Calculated properties

cubic SrTiO3, -3% axial strain in the [111] direction / DFT (PBE) / hole mass (harmonic mean over directions): 1.186 m_e / energy relative to the unstrained cell: 9.933 meV/atom / uniaxial stress, positive in tension: -8.547 GPa
ZnPb3O4 [P4mm], +1% uniaxial strain along [100] / r2SCAN+rVV10 / mean electron mass: 0.45 electron masses
Sr3GeS [P3m1], biaxial ε_∥ = +1%, (0001) plane / DFT (PBEsol) / energy relative to the unstrained cell: 0.770 meV/atom / mean in-plane stress, positive in tension: 0.601 GPa
Ba3NP [Pm-3m], lattice fixed to that of Sr3NP / MACE-MPA-0 (machine-learned potential) / bulk modulus: 78 GPa
α-Ti [P6_3/mmc], biaxial ε_∥ = -2.4%, (0001) plane / EAM (force field) / energy relative to the unstrained cell: 13.50 meV/atom / mean in-plane stress, positive in tension: -5.487 GPa
CuO2 [Cmcm] / PBE+D3(BJ) / lattice constant a: 2.979 Å / lattice constant b: 9.985 Å / lattice constant c: 3.791 Å / density: 5.628 g/cm³ / mean distance to the nearest neighbour: 1.963 Å
Mg2GeO4 [P-3m1] / DFT (PBE) (remark: doubtful) / hole mass (harmonic mean over directions): 4.615 m_e
ordered Ge2.5Sn0.5N4 [Pm], biaxial ε_∥ = +1%, (100) plane / DFT (r2SCAN) / energy relative to the unstrained cell: 2.521 meV/atom / mean in-plane stress, positive in tension: 3.081 GPa
Nb2O5 [I4/mmm], at 2 GPa / DFT (r2SCAN) (remark: doubtful) / lattice constant c: 9.512 Å
ordered Cd0.5Hg0.5Se [P3m1], -2.4% axial strain in the [1-100] direction / Stillinger-Weber (force field) (remark: without LO-TO splitting) / top optical phonon: 252 cm⁻¹
ordered PdGe0.5Si0.5 [Pmn2_1] / PET-OMat-S (machine-learned potential) / bulk modulus: 135 GPa
CoMo [P-6m2] / DFT (PBE) / net moment: 0.23 μB per atom
NiFe [P-6m2], -1.6% axial strain in the [1-100] direction / DFT (PBEsol) (remark: doubtful) / density of states within about 0.2 eV of the Fermi level: 0.881 states/eV per atom
InAuNiSn [P3m1] / DFT (r2SCAN) (remark: doubtful: it includes the strain energy of another functional's geometry) / energy of formation: -0.22 eV per atom
thortveitite-type Mg2As2O7, biaxial ε_∥ = -3%, (010) plane / DFT (PBEsol) / energy relative to the unstrained cell: 9.609 meV/atom / mean in-plane stress, positive in tension: -4.194 GPa
Li6CS [P-6m2], biaxial ε_∥ = +1.5%, (0001) plane / PET-OMat-S (machine-learned potential) / volume: 12.6 Å³ per atom
R8 Si [R-3] / DFT (PBE) / lattice constant a: 9.442 Å / lattice constant c: 5.662 Å / density: 2.561 g/cm³ / mean distance to the nearest neighbour: 2.367 Å / shortest distance from Si to its first shell of neighbours: 2.363 Å / longest distance from Si to its first shell of neighbours: 2.424 Å [lab value: Si (amorphous): density 2.32 g/cm³ (300 K)]
MnTe [P6_3/mmc], (11-20)-plane biaxial strain: +1.5%, cell clamped out of plane / MACE-MPA-0 (machine-learned potential) / energy relative to the unstrained cell: 2.543 meV/atom / mean in-plane stress, positive in tension: 1.130 GPa
La2YLuO6 [Pm], on the lattice of La2YScO6 / DFT (PBE) / mean distance to the nearest neighbour: 2.184 Å
SnSi3CGe3 [Cm] / PET-MAD-S 1.6 (machine-learned potential) / shear modulus (Hill average): 52.77 GPa / Young's modulus (Hill average): 131.9 GPa / Poisson's ratio (Hill average): 0.250 / Vickers hardness (empirical estimate): 7.968 GPa / longitudinal speed of sound in a polycrystal: 5.859 km/s / transverse speed of sound in a polycrystal: 3.383 km/s
HfSi3O8 [Immm] / DFT (r2SCAN) / energy of formation: -2.92 eV per atom
Ta3Mo5 [Pmmm] / DFT (PBEsol) / density of states within about 0.2 eV of the Fermi level: 0.536 states/eV per atom
Ga5Al3N8 [Cm], -1.5% uniaxial strain along [001] / DFT (PBEsol) / mean electron mass: 0.23 electron masses
NbPF [P-6m2] / LDA (VWN) (remark: doubtful) / density of states within about 0.2 eV of the Fermi level: 0.436 states/eV per atom
CuBiH4 [Cmmm] / rev-vdW-DF2 / longest distance from Cu to its first shell of neighbours: 1.814 Å
α-PbF2 [Pnma], biaxial ε_∥ = +2.4%, (001) plane / GLLB-SC / hole mass (harmonic mean over directions): 2.363 m_e
V4N [Pm-3m] / DFT (PBEsol) (remark: without LO-TO splitting) / top optical phonon: 731 cm⁻¹
YScO3 [R3c] / DFT (PBE) (remark: doubtful: it includes the strain energy of another functional's geometry) / energy of formation: -3.54 eV per atom
Ga4PAs3 [Cm] / PET-MAD-S 1.6 (machine-learned potential) / volume: 22.1 Å³ per atom
Ba2CoSe2O6Cl2 [Pnnm], -1.5% uniaxial strain along [010] / DFT (PBEsol) / largest spin moment on one atom: 2.540 μB / energy relative to the unstrained cell: 0.461 meV/atom / uniaxial stress, positive in tension: -0.491 GPa
ordered WS1.25Se0.75 [Cm], biaxial ε_∥ = +3%, (100) plane / PBE+D3(BJ) / longest distance from W to its first shell of neighbours: 2.559 Å / strain normal to the (100) plane: -1.009 %
CdGe2Br6 [P-3m1] / DFT (LDA) / theoretical smallest direct gap: 2.041 eV